DFT results

Calculations on a Zn atom (bonded to 4 O at 1.90 to 2.08 Å) in amorphous multicomponent oxide with In, Ga and Zn cations in a mole ratio of 1:3:6 (quenched sample no. 2, free of defects) with r²SCAN (remark: such values missed their lab check; a learned potential made the glass) yield a QCC C_Q for Zn-67 of 20.4 MHz and a quadrupolar asymmetry parameter η<sub>Q</sub> of 0.08.
Calculations on H2S adsorbed on bare Cu(110) (coverage 0.93 per nm², intact) with r2SCAN+rVV10 yield an E<sub>def</sub>,surf of 0.03 eV, an adsorbate deformation energy of 0.00 eV, an interaction energy between the distorted adsorbate and distorted surface of -0.80 eV, a non-local dispersion part of the adsorption energy of -0.18 eV, a ΔE<sub>ZPE</sub> on adsorption of 0.06 eV and a largest harmonic wavenumber of the adsorbed species of 2629 1/cm.
With r2SCAN on HSE06 geometries, we obtain for the fluorine-nitrogen pair (F<sub>C</sub>–N<sub>C</sub>) in 4H-silicon carbide (P6<sub>3</sub>mc, #186) (4H polytype, charge +1, spin 1/2, on the hexagonal site of C and the quasi-cubic site of C, about C1 symmetry, nucleus: Si with 3 C at 1.86 to 1.90 Å, with the most spin) (remark: this charge is never the stable one) a N↑ − N↓ in the atom's Voronoi cell of 0.394 electrons.
Calculations on a Zn atom (bonded to 4 O at 1.96 to 2.05 Å) in amorphous multicomponent oxide with In, Ga and Zn cations in a mole ratio of 5:1:3 (quenched sample no. 4, free of defects) with r²SCAN (remark: such values missed their lab check; a learned potential made the glass) yield a QCC C_Q for Zn-67 of -7.3 MHz and a quadrupolar asymmetry parameter η<sub>Q</sub> of 0.38.
Calculations on CO on Ir(111) precovered with 0.25 ML O in fcc sites, (2×2) cell (adsorbed as the whole molecule, 0.98 per square nanometre) with rev-vdW-DF2 yield a d<sub>min</sub>(C_ads-Ir_surf) of 1.85 Å.
With HSE06 on r2SCAN geometries, we obtain for Ca_Ga at the (10-10) IDB* inversion domain boundary in gallium nitride (P6<sub>3</sub>mc, #186) (in the q = -1 charge state) (remark: not checked against measurements) an E<sub>seg</sub> at the site nearest the fault plane, negative for binding of -0.183 eV.
Calculations on the reaction ZrCl3* + F* + SiCl4(g) → ZrCl4* + SiFCl3(g) at a top Zr atom (originally bonded to 6 F) on amorphous ZrF4 (1.39 nm² cell) with rev-vdW-DF2//r2SCAN+rVV10 (remark: not checked against measurements; a state may be metastable; one site of one small amorphous model) yield a ΔE<sub>rxn</sub> for the ligand-uptake step of 0.19 eV.
With HISS, we obtain for carbon on the nitrogen site in aluminum nitride (μ<sub>tot</sub>(q = +1) = 2 μB, μ<sub>tot</sub>(q = 0) = 1 μB) (remark: such barriers missed their lab check, and real ones can be far lower) a hole capture barrier from Marcus theory (initial charge state 0) of 0.01 eV.
With r2SCAN ΔSCF, we obtain for an O atom (of a hydroxyl; neighbours Zn at 2.05 Å (which has 5 O), In at 2.24 Å (6 O), Zn at 2.24 Å (4 O); H at 0.972 Å; 0.97 Å from the defect) at interstitial H (charge -1; as a hydroxyl; nearest metals Zn at 2.5 Å, In at 2.6 Å, Zn at 2.6 Å, Zn at 2.9 Å and Zn at 3.0 Å) in amorphous multicomponent oxide with In, Ga and Zn cations in a mole ratio of 1:1:2 (remark: a learned potential made the glass; it may ionize in a larger cell; metals trap two of the electrons, and in HSE06 such forms are almost never as stable as charge +1; includes a lasting rearrangement of the glass; without the cell's charged background, about 0.2 eV higher per unit of positive charge) an O 1s core-level binding energy shift relative to the O average in the defect-free film of 0.97 eV.
With PBEsol + non-self-consistent spin-orbit coupling, we obtain for a substrate-free layer, 1.18 nm thick, parallel to the (100) plane of platinum (Fm-3m, #225) (d = 6 ML, current parallel to [011], T = 300 K) (remark: not checked against measurements) a Sharvin conductance per unit width with E<sub>F</sub> shifted by -0.2 eV of 21.7 G₀/nm, a Sharvin conductance per unit width with E<sub>F</sub> shifted by -0.1 eV of 21.4 G₀/nm, a Sharvin conductance per unit width with E<sub>F</sub> shifted by +0.1 eV of 18.9 G₀/nm and a Sharvin conductance per unit width with E<sub>F</sub> shifted by +0.2 eV of 18.2 G₀/nm.
With r²SCAN, we obtain for a Zn atom (bonded to 5 O; to 3 O without the defect; 2.40 Å from the defect) at an O vacancy (charge +2; the missing O was bonded to 1 In, 1 Ga and 1 Zn; nearest metals Zn at 2.4 Å, In at 2.5 Å, Ga at 2.8 Å, Zn at 3.1 Å and Zn at 3.3 Å) in amorphous In-Ga-Zn oxide (In:Ga:Zn = 1:3:2) (remark: such values missed their lab check; a learned potential made the glass) a QCC C_Q for Zn-67 of 21.6 MHz and a quadrupolar asymmetry parameter η<sub>Q</sub> of 0.32.
With r2SCAN+rVV10, we obtain for the initially bare amorphous InGaZnO<sub>4</sub> surface at an adsorbed HCl coverage of 1.7 nm⁻² (A = 1.16 nm² per surface cell) (remark: a rebuilt layer, which a real surface needn't reach; from a provisional projection; one patch of a glass that a learned potential made) a bond-averaged H-O ICOHP for added H atoms with O coordination number 1 of -9.23 eV and a ⟨ICOBI⟩(H–O), added H, CN_O = 1 of 0.77.